Computed values

We ran ωB97M-V//PBE0-D3(BJ) on the gas-phase reaction AuMe3(PH3) → AuMe3 + PH3 (remark: this method missed its lab check) and found that its bond dissociation enthalpy at 298 K is 115.5 kJ/mol, its Gibbs free energy of reaction at 298 K and 1 bar is 71 kJ/mol, its Gibbs free energy of reaction at 500 K and 1 bar is 40 kJ/mol and its Gibbs free energy of reaction at 700 K and 1 bar is 10 kJ/mol.

We ran CCSD(T)//PBE0-D3(BJ) on the gas-phase reaction VCl3(NHtBu) → VCl3 + NHtBu (remark: not checked against measurements; the program warned about an electronic state) and found that its bond dissociation enthalpy at 298 K is 324.3 kJ/mol.

We ran ωB97M-V//PBE0-D3(BJ) on the gas-phase reaction Pt(guan)2 → Pt(guan) + guan (guan: N,N'-diisopropyl-2-dimethylamidoguanidinato) (remark: not checked against measurements) and found that its bond dissociation enthalpy at 298 K is 455.9 kJ/mol, its Gibbs free energy of reaction at 298 K and 1 bar is 380 kJ/mol, its Gibbs free energy of reaction at 500 K and 1 bar is 329 kJ/mol and its Gibbs free energy of reaction at 700 K and 1 bar is 279 kJ/mol.

We ran CCSD(T)//PBE0-D3(BJ) on the gas-phase reaction ZnMeF → ZnMe + F and found that its bond dissociation enthalpy at 298 K is 545.6 kJ/mol.

When the gas-phase reaction OsO3 → OsO2 + O is calculated with CCSD(T)//PBE0-D3(BJ) (remark: not checked against measurements; a large T1 diagnostic), the bond dissociation enthalpy at 298 K is 598.9 kJ/mol.

We ran ωB97M(2)//PBE0-D3(BJ) on the gas-phase reaction MgCp(NMe2) → MgCp + NMe2 (remark: not checked against measurements) and found that its bond dissociation enthalpy at 298 K is 274.9 kJ/mol.

When the gas-phase reaction AlCl3(NH2Me) → AlCl3 + MeNH2 is calculated with ωB97M(2)//PBE0-D3(BJ) (remark: this method missed its lab check), the bond dissociation enthalpy at 298 K is 174.3 kJ/mol.

When the gas-phase reaction Al(OSiMe3)3 → Al(OSiMe3)2 + OSiMe3 is calculated with r2SCAN-D4//PBE0-D3(BJ) (remark: not checked against measurements), the bond dissociation enthalpy at 298 K is 534.5 kJ/mol.

We ran PBE0-D3(BJ) on the gas-phase reaction Ti(NMe2)4 → Ti(NMe2)3 + NMe2 (remark: not checked against measurements) and found that its bond dissociation enthalpy at 298 K is 316.2 kJ/mol and its molar reaction entropy Δ_rS_m at 298 K and 1 bar is 190 J/(mol K).

We ran ωB97M-V//PBE0-D3(BJ) on the gas-phase reaction ReEt(CO)5 → ReEt(CO)4 + CO (remark: not checked against measurements) and found that its bond dissociation enthalpy at 298 K is 111.5 kJ/mol, its Gibbs free energy of reaction at 298 K and 1 bar is 71 kJ/mol, its Gibbs free energy of reaction at 500 K and 1 bar is 42 kJ/mol and its Gibbs free energy of reaction at 700 K and 1 bar is 13 kJ/mol.

We ran ωB97M-V//PBE0-D3(BJ) on the gas-phase reaction Ti(nPr)(NMe2)3 → Ti(NMe2)3 + nPr and found that its bond dissociation enthalpy at 298 K is 247.7 kJ/mol, its Gibbs free energy of reaction at 298 K and 1 bar is 189 kJ/mol, its Gibbs free energy of reaction at 500 K and 1 bar is 148 kJ/mol and its Gibbs free energy of reaction at 700 K and 1 bar is 108 kJ/mol.

We ran ωB97M-V//PBE0-D3(BJ) on the gas-phase reaction PEtCl2 → PCl2 + Et and found that its bond dissociation enthalpy at 298 K is 289.6 kJ/mol, its Gibbs free energy of reaction at 298 K and 1 bar is 232 kJ/mol, its Gibbs free energy of reaction at 500 K and 1 bar is 193 kJ/mol and its Gibbs free energy of reaction at 700 K and 1 bar is 154 kJ/mol.